Calculated properties

r2SCAN+rVV10 predicts that zinc blende AlN with Zn on 12.5% of the cation sites and Zr on 12.5% of the cation sites (stress-free, one quasi-random Al36Zn6Zr6N48 cell) has an ECN(Al) of 4.0, an average bond length l_av of Al of 1.898 Å, an ECN(Zr) of 4.0, an average bond length l_av of Zr of 2.053 Å, an ECN(Zn) of 3.9 and an average bond length l_av of Zn of 2.035 Å.

r2SCAN ΔSCF on HSE06 geometries predicts that the mean line of the regular Hf atoms inside the amorphous HfO2 in a stack of bilayer model 2 of a-HfO₂ on top of a-SiO₂ (remark: one small model of the interface) has a Hf 4f core-electron binding energy shift (ΔCEBE) from gas-phase HfF₄ (vacuum-level reference) to the solid (amorphous HfO₂ VBM reference) of -10.77 eV.

HSE06 predicts that an O vacancy with added 2 H near the interface of orthorhombic Hf0.5Zr0.5O2(100) on amorphous SiO2 (0.3 Å into the orthorhombic Hf0.5Zr0.5O2 from interface 1) (remark: one site in one model; includes a wider rearrangement of the stack; not checked against measurements) has a total detachment energy of 2 H to free atoms at unchanged charge state +1 of 4.78 eV.

ωB97M-V//ωB97X-D3(BJ) gives gaseous ZrF3(PMe3) (name: trifluoro(trimethylphosphine)zirconium) (remark: not checked against measurements; a ground state's spin is unsure) an adiabatic EA of 0.27 eV.

RPBE on r2SCAN+rVV10 geometries predicts that a shorted capacitor of tetragonal (P4mm) KNbO3 (001) between NiO2-ended LaNiO3(001) electrodes (17 cation planes thick, ending in KO, cubic perovskite LaNiO3 strained to fit the film, abrupt single-domain model) (remark: the same calculation in HSE06 missed its lab check; sensitive to spin; carriers spilled into the film in r2SCAN+rVV10, so barriers and fields reflect a pinned band edge, not the interface) has an electron barrier height for polarization directed away from the interface of 1.81 eV, a conduction-band offset from the electrode Fermi level (P toward the interface) of 1.16 eV, a hole Schottky barrier height with polarization pointing away from the interface of -0.17 eV and a depth of the valence-band maximum below the electrode Fermi level (P toward the interface) of 0.47 eV.

dielectric-dependent r2SCAN hybrid on r2SCAN geometries gives the Si vacancy at the Si core of the Frank partial of vacancy type in carborundum (P6₃mc) (4H polytype, Burgers vector 1/4[0001], line along ⟨11-20⟩, fault plane (0001), lowest core structure found, one defect per 12.3 Å of line) (remark: the same calculation in r2SCAN missed its lab check in Si; a neighbour fills the vacancy at the core or in the bulk) a defect–dislocation binding energy for q = +1, positive for attraction of 3.73 eV.

r2SCAN predicts that Oᵢ in cubic diindium trioxide (charge 0) (remark: such values missed their lab check, which had only other elements) has an initial-state In 3d core-level shift ΔE_B with respect to the perfect crystal for the atom at 2.1 Å from the defect centre of -0.15 eV, an initial-state In 3d core-level shift ΔE_B with respect to the perfect crystal for the atom at 2.2 Å from the defect centre of -0.08 eV, an initial-state In 3d core-level shift ΔE_B with respect to the perfect crystal for the atom at 2.8 Å from the defect centre of 0.10 eV, a ΔE_B(In 3d) relative to the perfect crystal (initial state, mean of 2 atoms 3.2 Å from the defect centre) of 0.07 eV and an initial-state In 3d core-level shift ΔE_B with respect to the perfect crystal for the atom at 3.3 Å from the defect centre of 0.04 eV.

PBEsol gives the band of the symmetric Si-Cl stretch of Cl bonded to Si (mixed with the Ge-Si stretch of Si bonded to three Cl and Ge; skeletal bend at Si bonded to three Cl and Ge; one mode per cell) at the reacting site after the step SiCl2(g) + Cl* → SiCl3* (at a surface Ge atom next to Ge) on Cl-covered Si(001)-2×1 (2.4 nm² cell) (remark: the product may have lower forms) a harmonic frequency ω of 498 cm⁻¹.

r2SCAN with spin–orbit coupling gives BaCu₆As₂ (P4/mmm) (r2SCAN structure) a product of bulk resistivity and electron mean free path for current along a, with constant mean free path of 15.0 ×10⁻¹⁶ Ω m², a ρ₀λ product along c (constant mean free path approximation) of 25.1 ×10⁻¹⁶ Ω m² and a resistivity scaling figure of merit ρλ (constant-λ approximation, from orientation-averaged σ) of 17.4 ×10⁻¹⁶ Ω m².

ωB97M-V//r2SCAN+rVV10 gives the reaction CH3* + H* → CH4(g) (recombinative desorption) at two bonded surface atoms (Ga-CH3 and N-H) on otherwise clean In0.25Ga0.75N(10-10) (1.39 nm² cell) (remark: not checked against measurements; one random arrangement of the alloy) a ΔE to the non-interacting products (reaction energy) of 1.68 eV, a ΔE_rxn (adsorbed products, before desorption) of 1.39 eV and an E_des (product) of 0.29 eV.

HSE06 ΔSCF on r2SCAN+rVV10 geometries predicts that an F atom (bonded to Ge; accepting an H bond from O; one of 3 alike) of intact adsorbed GeF4 on (101) face of alpha-cristobalite SiO₂ carrying 4.9 hydroxyls per square nanometre as single silanols (coverage 0.61 per nm²) (remark: its lab check passed, but had no case like this; at best metastable, as a reacted form is lower) has a F 1s binding energy (referenced to the vacuum level of the adsorbate-free surface, calibrated to one measured line) of 692.15 eV.

r2SCAN+rVV10 predicts that a free-standing Hf₀.₅Zr₀.₅O₂ slab (parent phase: polar orthorhombic Pca21, orientation: (111), cation layers: 5) (polar axis c, Hf and Zr in alternate planes, with 4 × (O replaced by NH) on each face per 45 Å² cell) (remark: not checked against measurements) has a ⟨M–N⟩ bond length of 4-coordinated N at the negative polar (P⁻) termination of 2.16 Å, a mean QTAIM charge of N coordinated by 4 cations at the negative-polarization surface of -1.65 e, an average bond length of NH coordinated to 3 cations on the negatively polarized surface of 2.26 Å, an average net Bader charge of 3-fold cation-coordinated NH at the negative polar surface of -1.23 e, an average bond length of NH₂ coordinated to 2 cations on the negatively polarized surface of 2.32 Å and an average net Bader charge of 2-fold cation-coordinated NH₂ at the negative polar surface of -0.65 e.

transition-state theory on CCSD(T)//PBE0-D3(BJ) predicts that the gas-phase reaction AlH2(NEt2) → AlH3 + EtN=CHMe (remark: not checked against measurements; the saddle lies below the separated products) has a decadic logarithm of k∞ in s⁻¹ at a temperature of 200 °C of -2.8, a decadic logarithm of k∞ in s⁻¹ at a temperature of 300 °C of 0.0 and a decadic logarithm of k∞ in s⁻¹ at a temperature of 400 °C of 2.1.

HSE06-D3(BJ)//r2SCAN+rVV10 predicts that butanethiol adsorbed on amorphous InGaZnO4 with 6.9 OH per nm² (1.16 nm² cell) (remark: not checked against measurements; one patch of a glass that a learned potential made; the slab has a lower form) has a molecular ΔE_ads (negative for binding) of -0.98 eV.

r2SCAN predicts that a regular O atom near the interface of amorphous HfO2 on amorphous InGa3Zn2O8 (6.3 Å into the amorphous InGa3Zn2O8 from interface 2, total charge +1, reaction: O-H → H on another O, sought towards the channel's middle) (remark: one path at one site in one model; the products have a lower arrangement; not checked against measurements) has an E_a,rev of 0.73 eV.

r2SCAN gives H_i in a-In-Ga-Zn-O (In:Ga:Zn = 2:2:1) (charge -1, as a hydroxyl whose O is bonded to Zn at 1.98 Å, In at 2.16 Å, with the next O 1.81 Å from H) (remark: a learned potential made the glass; this method's wavenumbers just missed their lab check) a harmonic O-H stretching frequency of 3389 cm⁻¹, an O–H bond length of 0.983 Å and a q_Bader(H) of 0.61 e.

rev-vdW-DF2//r2SCAN+rVV10 predicts that the reaction Sc(acac)* + F* + Sn(acac)2(g) → Sc(acac)2* + SnF(acac)(g) at a top Sc atom (originally bonded to 5 F) on ScF3(100) at its fivefold site (1.62 nm² cell) (remark: not checked against measurements; a state may be metastable; crowded by its periodic images) has a reaction energy ΔE for taking up the ligand of 0.31 eV.

r2SCAN-D4/SMD//B3LYP-D4 predicts that the aqueous cleavage of the Si-N bond of Si(OH)3-NH2 (a cluster model of silicon nitride) by H3PO4 (4 further explicit waters, etchant at 1 mol/L, associative path) (remark: this method missed its lab check) has a relative Gibbs energy of the pre-reactive complex (25 °C, separated reactants as zero) of -20.5 kJ mol⁻¹, a Gibbs free energy of the first transition state (Si-O bond formation) relative to the separated reactants at 25 °C of -8.0 kJ mol⁻¹, a ΔG(INT) vs. separated reactants (adduct, 25 °C) of -34.4 kJ mol⁻¹, a G_rel(TS2) at 25 °C (Si–N bond rupture, isolated reactants = 0) of -12.9 kJ mol⁻¹ and a free energy of the product complex with respect to the isolated reactants at 25 °C of -77.4 kJ mol⁻¹.

rev-vdW-DF2 gives CH₃CH₂CH₂CH₂* dissociation to CH₃CH₂CHCH₂* + H* at the (101̄5) surface of ruthenium a C–H distance in the transition state, breaking bond of 1.46 Å, an abs(ν_imag) at the TS, rigid slab of 686 cm⁻¹, a net QTAIM charge on the adsorbate in the transition state of -0.23 e and a ΔE_ZPE‡ for the forward reaction of -0.10 eV.

r2SCAN gives H_i in a-In-Ga-Zn-O (In:Ga:Zn = 1:2:1) (charge +1, as a hydroxyl whose O is bonded to Ga at 1.87 Å, In at 2.13 Å, with the next O 1.65 Å from H) (remark: a learned potential made the glass; this method's wavenumbers just missed their lab check) a harmonic O-H stretching frequency of 2995 cm⁻¹, an O–H bond length of 1.001 Å and a q_Bader(H) of 0.63 e.

harmonic transition-state theory on r2SCAN+rVV10//rev-vdW-DF2 gives the splitting of surface-bound MoO₂N into surface-bound MoON and one oxygen adatom on the (001) face of beta-Mo₂N terminated by molybdenum and nitrogen (remark: the same calculation in rev-vdW-DF2 missed its lab check on barriers) a 200 °C forward rate constant, log10(k/s⁻¹) of 0.6, a 300 °C forward rate constant, log10(k/s⁻¹) of 2.8, a 400 °C forward rate constant, log10(k/s⁻¹) of 4.4 and a log₁₀(k_−1/s⁻¹), reverse step, per site with θ = 1 for each reacting adsorbate, T = 300 °C of 9.9.

HSE06+rVV10 on r2SCAN+rVV10 geometries gives single Zn atom on freestanding pristine monolayer 1T-HfS₂ (where it lands, in a periodic sheet of 48 atoms) an E_HOMO − E_vac (atom side) of -5.99 eV and a lowest unoccupied molecular orbital (LUMO) energy with respect to the vacuum on the atom's side of the sheet of -4.92 eV.

r2SCAN on HSE06 geometries gives Oᵢ in hexagonal lanthanum sesquioxide (charge -1, spin 1/2, about C2h symmetry, nucleus: La with 7 O at 2.35 to 2.72 Å, 4.82 Å from the atom with the most spin, mean of 2 alike) (remark: this charge is never the stable one) a Voronoi spin population of the atom of 0.008 electrons.

RPBE on r2SCAN geometries gives Al diffusion by exchange with a vacancy in osmium (P6₃/mmc) (on Os's site, paired with a vacancy of Os) (remark: the same calculation in r2SCAN missed its lab check on differences between solutes) an activation energy for diffusion including vacancy formation, thermal equilibrium vacancies of 5.57 eV and an activation energy of diffusion at a fixed vacancy concentration of 2.49 eV.

LAK on r2SCAN geometries gives an O atom (of a hydroxyl; neighbours Zn at 1.99 Å (which has 5 O), Zn at 2.00 Å (5 O), Ga at 2.21 Å (5 O); H at 0.989 Å; 0.99 Å from the defect) at interstitial H (charge -1; as a hydroxyl; nearest metals Zn at 2.4 Å, Zn at 2.4 Å, Zn at 2.6 Å, Ga at 2.7 Å and Ga at 2.8 Å) in non-crystalline In–Ga–Zn oxide with [In]:[Ga]:[Zn] = 1:3:6 (remark: such values missed their lab check; a learned potential made the glass; metals trap two of the electrons, and in HSE06 such forms are almost never as stable as charge +1; includes a lasting rearrangement of the glass; the sign means little, as η is near 1) an electric quadrupole coupling constant C_Q of the O-17 nucleus of -4.45 MHz and an EFG asymmetry parameter η of 0.82.

rev-vdW-DF2 gives AlH2(N(CH3)3) adsorbed on Cu(111) (remark: this method missed its lab check; some starts fell apart, so it may be short-lived) a formation energy relative to Al(s), CH₄(g), NH₃(g) and H₂(g) of 1.13 eV.

RPBE gives Pᵢ in nickel monosilicide (Pnma) (remark: not checked against measurements; a host atom left its site as it relaxed) a formation energy above that of the most favorable P site, at the Ni-rich extreme where the formation energy of a native defect falls to zero of 4.44 eV, a formation energy above that of the most favorable P site, at the Si-rich extreme where the formation energy of a native defect falls to zero of 2.60 eV and a relative formation energy of P (most stable site = 0) at chemical potentials midway between the two limits of 3.50 eV.

optB88-vdW//rev-vdW-DF2 predicts that the surface dissociation step CH₃CHCHC* + * → CH₂CHCHC* + H* on Al/Ir-terminated IrAl(110) (remark: the same calculation in rev-vdW-DF2 missed its lab check) has a forward barrier E_a,fwd, referenced to the adsorbed reactant of 0.65 eV.

r2SCAN predicts that an O atom (of a hydroxyl; neighbours Zn at 2.14 Å (which has 4 O), In at 2.19 Å (5 O), In at 2.23 Å (6 O); H at 1.022 Å; 1.02 Å from the defect) at interstitial H (charge -1; as a hydroxyl; nearest metals Zn at 2.5 Å, In at 2.6 Å, In at 2.7 Å, Zn at 2.8 Å and In at 2.8 Å) in amorphous In-Zn mixed oxide with a molar In-to-Zn ratio of 1:1 (remark: not checked against measurements; a learned potential made the glass; it may ionize in a larger cell; metals trap two of the electrons, and in HSE06 such forms are almost never as stable as charge +1; includes a lasting rearrangement of the glass; without the cell's charged background, about 0.2 eV higher per unit of positive charge; with the core hole its sign may differ) has an O 1s binding energy shift without final-state effects, relative to the O average in the defect-free film of 0.36 eV and an initial-state ΔBE(O 1s) vs. the same atom without the defect of 0.31 eV.

PBEsol predicts that the P21/c monoclinic phase of HfO₂ with Ga dopants on 9.38% of cation sites and P co-dopants on 9.38% (stress-free, one quasi-random Hf26Ga3P3O64 cell) (remark: not checked against measurements) has a shortest pseudocubic lattice parameter of 5.075 Å, an intermediate edge length of the pseudocubic cell of 5.169 Å and a longest pseudocubic lattice constant of 5.332 Å.

r2SCAN predicts that rock salt-type Al₀.₆₇Sc₀.₃₃N:Y (8.33% of cations) (stress-free, one quasi-random Al28Sc16Y4N48 cell) (remark: the same calculation in r2SCAN+rVV10 missed its lab check) has a total energy relative to the wurtzite structure of 170.9 meV per formula unit.

PBE0-D3(BJ)//ωB97X-D3(BJ) gives the gas-phase ion-pair formation e⁻ + IrH(CO) → Ir(CO)⁺ + H⁻ + e⁻ (remark: not checked against measurements; includes a large, rough spin-orbit shift) a thermodynamic energy threshold E_thr at 0 K of 10.67 eV.